DFT results

RbKAgNbO4 [I-4] | sX-LDA | computed bandgap: 3.79 eV
aluminum monotelluride [R3m] | HSE06+D3(BJ) | computed bandgap: 1.48 eV
Hf3GeO8 [Pmmm] | DSH | computed bandgap: 4.44 eV
TlSnGaF6 [P3] | TASK | computed bandgap: 5.99 eV
KRb4CuO2Se [P4/mmm] | vdW-DF3-opt1 | computed bandgap: 0.84 eV
TaIrRhIn [I-4m2], on the lattice of ZrIrRhIn | DFT (LDA) | computed bandgap: 0.00 eV
NaLiZrSe3 [C2/m], +1.6% biaxial strain in the (001) plane | DFT-r2SCAN | computed bandgap: 1.59 eV
Pd3TeSe5 [R3] | DFT-r2SCAN | computed bandgap: 0.00 eV
Pt4S7Te [R3m], on the lattice of Mo4S7Te | DFT-HSE06 | computed bandgap: 0.80 eV
BAs [R-3m] | DFT-PBEsol | computed bandgap: 0.15 eV [expt.: BAs (F-43m): band gap 1.8 eV (approximate value)]
In7P2As3Sb2 [R3m], -2.25% uniaxial strain along [1-100], other dimensions held | DFT-HSE06 | computed bandgap: 0.00 eV
Hg2PdCu3 [P-3m1] | vdW-DF-cx | computed bandgap: 0.00 eV
TiFe3Al2 [P4/mmm] | DFT-PBEsol | computed bandgap: 0.00 eV
Pb4MgS5 [R-3m] | DFT (LDA) | computed bandgap: 0.24 eV
ordered Cd0.4Zn0.6S0.8Se0.2 [I-4m2] | r2SCAN+D4 | computed bandgap: 1.80 eV
ordered ScGa0.5Al0.5 [Fm-3m] | AM05+SOC | computed bandgap: 0.00 eV
Li2CdSnBr6 [R3], +0.75% biaxial strain in the (10-10) plane | GLLB-SC | computed bandgap: 3.70 eV
sodium fluoride [P6_3/mmc] | DFT-r2SCAN | computed bandgap: 6.38 eV [expt.: NaF (Fm-3m): band gap 11.5 eV (approximate value)]
MgScTi [P3m1] | PBEsol+SOC | computed bandgap: 0.00 eV
ZrCo4Sn [F-43m] | DFT-r2SCAN | computed bandgap: 0.00 eV
RhAsTe [P213] | DFT-HSE06 | computed bandgap: 1.02 eV
Ti3O [R-3c] | HISS | computed bandgap: 0.00 eV
MgHg2S3 [Cm] | rSCAN | computed bandgap: 0.94 eV
Mg2Be3S4Se [Imm2] | DD-r2SCANH | computed bandgap: 4.17 eV
ordered InP0.5Sb0.5 [I-42d] | DFT-r2SCAN | computed bandgap: 0.42 eV
RbK2ReO4 [I-4], +1.6% biaxial strain in the (001) plane | LC-ωPBE | computed bandgap: 9.20 eV
Li2TlAlSe4 [I-4], -2% biaxial strain in the (001) plane | DFT-HSE06 | computed bandgap: 2.34 eV
ordered KCaI0.5Br2.5 [P1] | DFT (LDA) | computed bandgap: 3.87 eV
Sr2HgI4 [R-3m] | DFT-HSE06 | computed bandgap: 4.08 eV
TiZn2Ge [P4/mmm] | DFT (LDA) | computed bandgap: 0.00 eV
titanium orthosilicate [Cmmm] | DD-r2SCANH+SOC | computed bandgap: 3.23 eV
TaNbCN [P-3m1] | DFT-HSE06 | computed bandgap: 0.00 eV